Computed values

With r²SCAN, we obtain for a Ga atom (bonded to 4 O; 3.39 Å from the defect) at an O vacancy (charge 0; the missing O was bonded to 2 In and 1 Zn; nearest metals In at 1.6 Å, In at 2.3 Å, Ga at 2.8 Å, Zn at 2.9 Å and Ga at 3.4 Å) in amorphous phase of In-Ga-Zn-O with 3:2:1 cation stoichiometry (remark: such values missed their lab check; a learned potential made the glass) a NQCC C_Q for Ga-71 of 8.8 MHz and an asymmetry parameter η of the electric field gradient tensor of 0.48.
Calculations on the polar Pca2₁ phase of HfO2 with 6.25 cat.% Gd and compensating vacancies on 1.56% of O sites (coherently strained (111) film, +1% biaxial, disorder represented by one Hf30Gd2O63 quasirandom cell, single ferroelectric domain, 1-axis long, 3-axis parallel to the fluorite-referenced polarization) with PBEsol (remark: not checked against measurements) yield a stiffness tensor element c11 of 336 GPa, a stiffness tensor element c22 of 369 GPa, a stiffness tensor element c33 of 366 GPa, a stiffness tensor element c23 of 119 GPa, a stiffness tensor element c13 of 101 GPa and a stiffness tensor element c12 of 129 GPa.
Calculations on the reaction Ti(N(CH3)2)2Cl* + AlH(CH3)2Cl* → TiH(N(CH3)2)2Cl* + Al(CH3)2Cl* on Al-terminated γ-TiAl(110) with harmonic transition-state theory on RPBE//rev-vdW-DF2 (remark: a bond is so stretched that an adsorbate may be little more than its pieces; the barrier may be far too high, as the path may not begin at the reactant's lowest pose) yield a log10 k_fwd (s⁻¹ per site, unit coverages) at 200 °C of 2.1, a log10 k_fwd (s⁻¹ per site, unit coverages) at 300 °C of 3.9 and a log10 k_fwd (s⁻¹ per site, unit coverages) at 400 °C of 5.1.
With HISS + one-dimensional multiphonon theory with HSE06 coupling, we obtain for W_Hf in ordered Hf0.5Zr0.5O2 in #7 (N↑ − N↓ equivalent to 1 μB at q = +1 and 2 μB at q = 0) (remark: other routes probably dominate; such values missed their lab check badly, and real capture can be far faster) an electron capture cross section by direct multiphonon emission at 300 K for the defect in charge state +1 of 1.7e-20 cm².
Calculations on the asymmetric 54.0° grain boundary (-2 -11 8)/(-4 -1 2) (Σ63) in fluorite CoSi2 with PBEsol (remark: not checked against measurements; may depend on the cell's size) yield a specific grain boundary energy of 1.26 J m⁻².
Calculations on La5Pb3As in P63/mcm (r2SCAN structure) with r2SCAN + Boltzmann transport with a constant mean free path (remark: this method missed its lab check; its Fermi surface is small, so slight doping could change this greatly; the mean Hall coefficient's sign depends on the scattering that is assumed; the bands' parts of the mean Hall coefficient nearly cancel, so unequal scattering could change even its sign) yield an initial slope dρ_H/dB of the ordinary Hall resistivity for B ∥ a at 295 K (negative if electron-like) of 90.8 ×10⁻¹⁰ m³/C, a normal Hall coefficient at 295 K in a weak magnetic field parallel to c (negative for n-type conduction) of -312 ×10⁻¹⁰ m³/C and a direction-averaged initial slope dρ_H/dB of the ordinary Hall resistivity at 295 K (negative if electron-like) of -43.6 ×10⁻¹⁰ m³/C.
Calculations on C on Si's site next to N on Si's site in diamond cubic Si in Fd-3m (charge 0, spin 1/2, about C3v symmetry, nucleus: Si with 4 Si at 2.35 to 2.36 Å, 5.54 Å from the atom with the most spin, mean of 3 alike) with PBEsol on HSE06 geometries (remark: sensitive to the k-mesh; rough, as it's sensitive to the k-mesh; the isotropic part lacks core polarization) yield a Si-29 contact hyperfine constant of -3.60 MHz and an anisotropic part b of the silicon-29 hyperfine interaction (where A∥ = a + 2b) of -1.17 MHz.
With r2SCAN-D4//ωB97X-D3(BJ), we obtain for the gas-phase ligand exchange SiH3N(CH3)2 + SiH3N(CH3)2 → SiH2(N(CH3)2)2 + SiH4 (remark: not checked against measurements) a ΔH of reaction at 298 K of -26.9 kJ/mol.
Calculations on the first transition state in the aqueous cleavage of the Si-O bond of C8H24O4Si4 (SMILES C[Si]1(C)O[Si](C)(C)O[Si:1](C)(C)[O:2][Si](C)(C)O1, between its mapped atoms) by OH⁻ (3 further explicit waters, etchant at 1 mol/L, associative path; at this point: Si-O forms) with ωB97M-V/SMD//B3LYP-D4 yield a Wiberg bond index of the Si–O bond to the leaving group of 0.61, an IAO-derived charge of the silicon center of 1.65 e, a net atomic charge of the leaving O from IAO population analysis of -1.02 e and a bond order (Wiberg) of the nascent Si–O bond of 0.21.
Calculations on the gas-phase reaction SiMe3(nPr) → SiHMe3 + propene with ωB97M-V//PBE0-D3(BJ) (remark: not checked against measurements) yield an enthalpy change of the reaction at 298 K of 118.4 kJ/mol, a reaction Gibbs free energy at 298 K and 1 bar of 70 kJ/mol, a reaction Gibbs free energy at 500 K and 1 bar of 35 kJ/mol and a reaction Gibbs free energy at 700 K and 1 bar of 0.0 kJ/mol.
Calculations on the NH2⁻ + MoO2Cl fragmentation channel in DEA to gaseous MoO2Cl(NH2) with PBE0-D3(BJ)//ωB97X-D3(BJ) (remark: not checked against measurements) yield a reaction threshold energy from thermochemistry at 0 K of 3.35 eV.
With PBEsol, we obtain for C solute atom at the Σ3 (111) symmetric tilt grain boundary about [1-10] in fcc Rh (one segregated atom for every 0.75 nm² of boundary) (remark: only its sign in r2SCAN was checked against measurements) a Rice-Wang change in work of separation per solute atom, solute left in its as-cleaved position (negative if embrittling) of -0.35 eV.